CuInP2S6-type monolayer of CuInP2Se6 at the transition state of uniform reversal with its dipole like the polar form's, the polar form is taken with its dipole pointing up, in an applied vertical field D/ε0, positive upward, atoms held fixed / LDA (remark: not checked against measurements) / energy relative to its polar form at -2 V/nm: 46.15 meV per 10-atom cell / energy relative to its polar form at -1 V/nm: 50.54 meV per 10-atom cell / energy relative to its polar form at -0.4 V/nm: 53.23 meV per 10-atom cell / energy relative to its polar form at 0 V/nm: 55.05 meV per 10-atom cell / energy relative to its polar form at 0.4 V/nm: 56.89 meV per 10-atom cell / energy relative to its polar form at 1 V/nm: 59.68 meV per 10-atom cell